First-principles data

With PBE0-D3(BJ) on r2SCAN+rVV10 geometries, we obtain for the reaction Ge-S + HCl → Ge-Cl + H-S of one molecule with one Ge-S bond in amorphous GeS2 network (one scissile bond of 2.34 Å selected for a low-lying transition state, with 2 S around the target Ge and 2 Ge around the leaving S, whose other bond is at 83° to it) (remark: the same calculation in r2SCAN+rVV10 missed its lab check on reaction energies; a learned potential made the glass) a reaction energy (from the free gas and the empty glass, negative if favourable) of -0.69 eV. With HSE06 on r2SCAN geometries, we obtain for a Zn atom (neighbours O at 1.91, 1.92 and 1.98 Å; nearest metal Zn at 2.60 Å; 1.93 Å from the defect) at an O vacancy holding one H (charge 0; as H on metal; the missing O was bonded to 4 Zn; nearest metals Zn at 1.9 Å, Zn at 1.9 Å, Zn at 2.2 Å, Zn at 2.7 Å and Zn at 2.9 Å) in a-GaZnO (Ga:Zn = 1:5) (remark: not checked against measurements; a learned potential made the glass; it may ionize in a larger cell; the isotropic part lacks core polarization; this form is never the stable one in HSE06) an isotropic ⁶⁷Zn hyperfine coupling of 240 MHz, a principal ⁶⁷Zn hyperfine value (smallest in size) of 228 MHz, a principal ⁶⁷Zn hyperfine value (middle in size) of 231 MHz and a principal ⁶⁷Zn hyperfine value (largest in size) of 261 MHz. With r²SCAN, we obtain for an O vacancy near the interface of monoclinic-phase HfO2(001) on an amorphous SiO2 layer (2.0 Å from interface 1 on the amorphous SiO2 side) (remark: one site in one model; shallow levels aren't counted; a nearby site is lower; a lower state of another sort isn't counted) a stable charge with the Fermi level at the VBM of monoclinic HfO2 of 2 e and a stable charge with the Fermi level at the CBM of monoclinic HfO2 of 0.00 e. With rev-vdW-DF2//r2SCAN+rVV10, we obtain for the etch reaction FeF3(s) + 3 HCl(g) → FeCl3(g) + 3 HF(g) of FeF3(s) (R-3c) (remark: only r2SCAN+rVV10 has a lab check's verdict) an overall reaction energy per atom removed of 1.18 eV. Calculations on a Zn atom (bonded to 4 O; 3.12 Å from the defect) at interstitial H (charge +1; as a hydroxyl; nearest metals Zn at 2.3 Å, Ga at 2.6 Å, Ga at 2.7 Å, In at 2.9 Å and Zn at 2.9 Å) in amorphous InGaZnO_x (In/Ga/Zn molar ratio 1/1/4) with LAK on r2SCAN geometries (remark: such values missed their lab check; a learned potential made the glass) yield a quadrupole coupling C_Q of ⁶⁷Zn of -17.6 MHz. With RPBE on r2SCAN+rVV10 geometries, we obtain for a ferroelectric Pca2_1 HfO2(001) film sandwiched between Ti-terminated TiN(111) electrodes under short-circuit conditions (8 cation layers, rock-salt TiN strained to match the film, abrupt interfaces, single domain, polarization referenced to cubic fluorite) (remark: the same calculation in r2SCAN+rVV10 missed its lab check; includes any change in the interface's bonding) a change in the electron barrier on polarization switching (pointing away from the electrode minus toward it) of -0.13 eV. With RPBE on r2SCAN+rVV10 geometries, we obtain for the TiN/Al0.67Sc0.33N/TiN stack in short circuit ((0001)-oriented wurtzite film, Ti-terminated (111) electrodes) (8 cation layers, zigzag-chain ordered alloy, rock-salt TiN lattice-matched to the film, abrupt monodomain, interfacial electrode metal plane at the top interface substituted by Ru, polarization directed toward the top interface) (remark: not checked against measurements; the electrode is strained by up to 5.6%) a shift of the top interface's electron barrier from the unmodified interface's of -0.04 eV. With PBEsol ΔSCF on HSE06 geometries, we obtain for an O atom (bonded to 3 Al at 1.74 to 1.90 Å; 2.5 Å from the defect's centre; 5.1 Å into the amorphous Al2O3 from the interface) at an O vacancy (charge 0; 5.1 Å into the amorphous Al2O3 from the interface) in a stack of a-Al2O3 on a-InGaZnO4 (remark: atoms' shifts narrowly missed their lab check; one small model of the interface) a core-level O 1s binding-energy shift (relative to the mean line inside the amorphous Al2O3 without the defect) of -0.54 eV, an initial-state part of the O 1s shift (relative to the mean line inside the amorphous Al2O3 without the defect) of -0.28 eV and a final-state (screening) part of the O 1s shift (relative to the mean line inside the amorphous Al2O3 without the defect) of -0.26 eV. With RPBE//r2SCAN+rVV10, we obtain for the etch step CHF3(g) → CHF2 (on 1 La and 1 O) + F (on 3 La), with the surface's La-O formed (CHF3 breaking its C-F bond) on hexagonal La2O3(0001) with no adsorbates (A_cell = 1.20 nm²) (remark: not checked against measurements; a lower path may exist) an activation barrier (from the adsorbed state) of 2.34 eV, a transition-state energy (relative to the separated reactants) of 2.44 eV, a reverse barrier of 3.52 eV and an overall barrier (largest rise from any state to a later one) of 2.44 eV. Calculations on a Zn-on-Si substitution (Zn_Si) in zincblende SiGe (F-43m) (chemically ordered alloy, total spin moment of 2 μ_B in the 0 charge state and 1 μ_B in the -1 charge state) with HISS (remark: the spin is unsure; such values missed their lab check) yield an emission width at 0 K (hole capture at charge -1) of 0.05 eV. With r²SCAN, we obtain for the Sr–Sr complex (Sr_Hf–Sr_Hf) in polar orthorhombic hafnium(IV) oxide (Pca21) (ground-state structure at each charge state q) (remark: not checked against measurements) a relaxation volume (charge -2, Fermi level at the valence band top) of 29.8 Å³, a relaxation volume (charge -2, Fermi level at the conduction band bottom) of 26.2 Å³, a slope of the formation energy with tensile biaxial strain in the (001) plane (charge -2, Fermi level at the valence band top) of -505 meV/% and a slope of the formation energy with tensile strain under uniaxial stress along [100] (charge -2, Fermi level at the valence band top) of -74 meV/%. With PBE0-D3(BJ)//ωB97X-D3(BJ), we obtain for the gas-phase protolysis SiH(N(CH3)2)3 + HBr → SiHBr(N(CH3)2)2 + HN(CH3)2 (remark: the same calculation in ωB97M-V missed its lab check on activation energies) a transition-state enthalpy at 298 K (relative to the separated reactants, singlet path, step 2 of 2) of -26.2 kJ/mol. Calculations on the Σ3 (110) twist grain boundary in bcc Mo (uniaxial strain along the GB normal at 0 K with no lateral strain, 39-site bicrystal supercell, shortest dimension 2.7 Å, 15 Å between GBs, E_cut = 450 eV, zero strain at the clean bicrystal length, positive in tension) with r²SCAN (remark: not fully relaxed) yield a normal stress (at 19.5% strain) of 26.5 GPa and a normal stress (at 21% strain) of 27.0 GPa. With r2SCAN ΔSCF, we obtain for a Zn atom (neighbours O at 1.95, 1.96, 2.01 and 2.06 Å; nearest metal Zn at 3.00 Å) in amorphous InGaZnO_x (In/Ga/Zn molar ratio 1/2/1) (undefected host, quenched structure no. 8) (remark: not checked against measurements; a learned potential made the glass) a core-level Zn 2p binding-energy shift (relative to its element's mean in the defect-free film) of 0.19 eV. With ωB97X-D3(BJ), we obtain for an intermediate of the gas-phase ligand exchange Rh(acac)(cod) + BCl3 → Rh(cod)Cl + BCl2OC(CH3)(CHC(CH3)(O)) (singlet, with both the old and the new bonds; acac: acetylacetonate, cod: 1,5-cyclooctadiene) an entropy at 298 K and 1 bar relative to the separated reactants of -175.4 J/(mol K) and a total Hirshfeld charge on the first reactant's atoms of 0.34 e. With r²SCAN, we obtain for a Zn atom (bonded to 4 O; 2.55 Å from the defect) at interstitial H (charge -1; as a hydroxyl; nearest metals Zn at 2.5 Å, Zn at 2.6 Å, Ga at 2.7 Å, In at 2.9 Å and Zn at 3.0 Å) in amorphous InGaZnO_x (In/Ga/Zn molar ratio 1/1/2) (remark: such values missed their lab check; a learned potential made the glass; metals trap two of the electrons, and in HSE06 such forms are almost never as stable as charge +1; includes a lasting rearrangement of the glass) a quadrupole coupling C_Q of ⁶⁷Zn of 18.5 MHz and a field-gradient asymmetry η of 0.74. With r²SCAN, we obtain for B trapped at a vacancy in wolfram (Pm-3n) (energetically preferred W site, 8 W in the coordination shell of B) (remark: rough, from a coarse k-mesh) a relaxation volume of -5.2 Å³. With B3LYP-D4/C-PCM, we obtain for the first transition state for In–O bond cleavage in In(OH)F(H2O)-OIn(OH)2(H2O) (In2O3 cluster model) by HCl in water (3 further explicit waters, etchant at 1 mol/L, its parts already together, a path on which the metal first binds the new group; at this point: In-Cl forms) a magnitude of the imaginary frequency of 66 cm-1 and an angle between the forming bond and the bond to the leaving group of 71 degrees. With r²SCAN, we obtain for a Zn atom (neighbours O at 1.92, 2.02 and 2.04 Å; H at 1.63 Å; nearest metal Zn at 2.91 Å; 1.63 Å from the defect) at interstitial H (charge -1; as H on metal; nearest metals Zn at 1.6 Å, Zn at 1.9 Å, In at 2.0 Å, Zn at 2.2 Å and In at 3.4 Å) in amorphous InGaZnO_x (In/Ga/Zn molar ratio 5/1/6) (remark: not checked against measurements; a learned potential made the glass; usually not the lowest form at this charge; without the cell's charged background, about 0.2 eV higher per unit of positive charge; with the core hole its sign may differ) an initial-state Zn 1s binding-energy shift (relative to its element's mean in the defect-free film) of 0.76 eV and an initial-state Zn 1s binding-energy shift (relative to the same atom without the defect) of 0.52 eV. With harmonic transition-state theory on RPBE//rev-vdW-DF2, we obtain for the reaction Al(CH3)2Cl* → Al(CH3)2* + Cl* on Al/Ni-terminated NiAl(110) precovered with 1.2 iPr-dad per nm² (1.64 nm² cell, iPr-dad: 1,4-diisopropyl-1,4-diazabutadiene) (remark: the saddle has no imaginary mode on a rigid slab; may be too fast, as any rise to the separated fragments isn't counted; the reactant is unbound in this method, so this means little) a log10 of the forward rate constant in s⁻¹ (200 °C) of 11.0, a log10 of the forward rate constant in s⁻¹ (300 °C) of 11.4 and a log10 of the forward rate constant in s⁻¹ (400 °C) of 11.6. With RPBE//r2SCAN+rVV10, we obtain for the reaction O-AlEt2* + H2O2 → O-AlEt(OOH)* + C2H6 (co-reactant's ligand exchange; following O-H* + AlEt3 → O-AlEt2* + C2H6; the grafted Al is bonded to one O and one OH of the surface) on hydroxylated α-cristobalite SiO2(101) (single silanols, 4.9 OH/nm²) (A_cell = 1.63 nm²) (remark: not checked against measurements; includes a rearrangement of the surface) an adsorption energy before reaction (negative if bound) of -0.49 eV. Calculations on an In atom (bonded to 4 O; 3.37 Å from the defect) at an O vacancy holding one H (charge +1; as H on metal; the missing O was bonded to 4 In; nearest metals In at 2.1 Å, In at 2.1 Å, In at 2.4 Å, In at 2.5 Å and In at 3.5 Å) in amorphous form of In2O3 with r²SCAN (remark: such values missed their lab check, which had only other elements; a learned potential made the glass) yield a quadrupole coupling C_Q of ¹¹⁵In of 272 MHz and a field-gradient asymmetry η of 0.82. Calculations on an O atom (bonded to 2 Si at 1.61 to 1.62 Å with an angle of 150°; 2.3 Å from the defect's centre; 6.5 Å into the amorphous SiO2 from the other interface) at an O vacancy (charge +1; spin moment 1 μB; 5.9 Å into the amorphous SiO2 from the interface) in a stack of a-Al2O3 on a-SiO2 with HSE06 ΔSCF (remark: atoms' shifts narrowly missed their lab check; one small model of the interface; the mean of any spin-split line; includes this model's interface dipole) yield a core-level O 1s binding-energy shift (relative to the mean line inside the amorphous Al2O3 without the defect) of 1.39 eV. With optB86b-vdW, we obtain for a bilayer of GaSe-type Ga2SSe (Se-Ga-Ga-S from the bottom) on ZrS2 in AbC BaaB stacking (sites lettered from the bottom, anions in capitals, strained to a common lattice) (remark: not checked against measurements) a calculated band gap of 0.55 eV. Calculations on the reaction Si-H + HCl → Si-Cl + H2 of one molecule with one Si-H bond in amorphous SiCN:H dielectric whose H atomic fraction is 21% (represented by Si46N32C26H28) (lowest obtained in a survey of bonds of the same type) with rev-vdW-DF2 on r2SCAN+rVV10 geometries (remark: the same calculation in r2SCAN+rVV10 missed its lab check on reaction energies; the glass is a bond-switching model; this glass's gap and easiest reactions may be those of defects) yield a reaction energy (from the free gas and the empty glass, with the by-product removed to the gas, negative if favourable) of -1.15 eV. With r2SCAN ΔSCF, we obtain for an O atom (neighbours Ga at 1.81 Å (which has 4 O), Ga at 1.90 Å (4 O), Zn at 1.93 Å (3 O); 2.77 Å from the defect) at an O vacancy holding one H (charge +1; as H on metal; the missing O was bonded to 2 Ga and 1 Zn; nearest metals Ga at 1.6 Å, Zn at 2.3 Å, Ga at 2.8 Å, Ga at 2.8 Å and Ga at 3.2 Å) in amorphous Ga-Zn oxide (Ga:Zn = 5:1) (remark: not checked against measurements; a learned potential made the glass; without the cell's charged background, about 0.2 eV higher per unit of positive charge) a core-level O 1s binding-energy shift (relative to its element's mean in the defect-free film) of 0.64 eV. Calculations on an O atom (bonded to 4 In; 2.75 Å from the defect) at an O vacancy holding two H (charge +2; as one H on metal and a hydroxyl; the missing O was bonded to 3 In and 1 Zn; nearest metals In at 2.1 Å, In at 2.3 Å, Zn at 2.3 Å, In at 2.6 Å and Ga at 3.3 Å) in amorphous InGaZnO_x (In/Ga/Zn molar ratio 4/1/1) with HSE06 on r2SCAN geometries (remark: such values missed their lab check; a learned potential made the glass) yield a quadrupole coupling C_Q of ¹⁷O of 2.62 MHz. With r²SCAN, we obtain for diffusion of silicon in bulk rhodium (remark: this method missed its lab check) an activation energy including any defect formation of 2.85 eV. With r²SCAN, we obtain for a Zn atom (bonded to 4 O; 3.72 Å from the defect) at interstitial H (charge -1; as H on metal; nearest metals In at 1.9 Å, In at 1.9 Å, In at 3.2 Å, In at 3.2 Å and In at 3.5 Å) in a-InZnO (In:Zn = 5:1) (remark: not checked against measurements; a learned potential made the glass; usually not the lowest form at this charge; includes a lasting rearrangement of the glass; without the cell's charged background, about 0.2 eV higher per unit of positive charge; with the core hole its sign may differ) an initial-state Zn 1s binding-energy shift (relative to its element's mean in the defect-free film) of 0.07 eV and an initial-state Zn 1s binding-energy shift (relative to the same atom without the defect) of -0.11 eV. Calculations on an O atom (bonded to 3 In and 1 Zn; 3.60 Å from the defect) at interstitial H (charge +1; as a hydroxyl; nearest metals Zn at 2.5 Å, In at 2.6 Å, In at 2.6 Å, Zn at 2.7 Å and In at 2.8 Å) in a-InZnO (In:Zn = 2:1) with LAK on r2SCAN geometries (remark: such values missed their lab check; a learned potential made the glass) yield a quadrupole coupling C_Q of ¹⁷O of 2.80 MHz. Calculations on one impact of a neutral 35 eV Ar atom on reconstructed β-Si3N4(0001) surface, free of adsorbates (at normal incidence, aim 0.1 Å from the highest Si, passing 0.10 Å from Si 0.6 Å beneath the top and 1.66 Å from N at the top, slab at T = 0 K, depths relative to the highest host atom (positive below, negative above)) with r2SCAN molecular dynamics (remark: one trajectory, not a mean) yield a kinetic energy of the projectile (at 1 fs) of 35.02 eV, a kinetic energy of the projectile (at 6 fs) of 34.94 eV, a kinetic energy of the projectile (at 11 fs) of 34.18 eV, a kinetic energy of the projectile (at 16.2 fs) of 30.11 eV, a kinetic energy of the projectile (at 22.2 fs) of 8.12 eV and a kinetic energy of the projectile (at 23.5 fs) of 4.07 eV. With DD-r2SCAN, we obtain for Pb on Mg's site in MgO (Fm-3m) (net spin 0 μB at charge +2 and 1 μB at charge +1) (remark: such values missed their lab check) a relaxation energy (charge +2, from the geometry of charge +1) of 1.53 eV, a Huang Rhys factor (charge +2, from the geometry of charge +1) of 18, an effective phonon energy (charge +2, along the +2/+1 configuration coordinate) of 82 meV, a relaxation energy (charge +1, from the geometry of charge +2) of 1.64 eV, a Huang Rhys factor (charge +1, from the geometry of charge +2) of 20 and an effective phonon energy (charge +1, along the +2/+1 configuration coordinate) of 82 meV.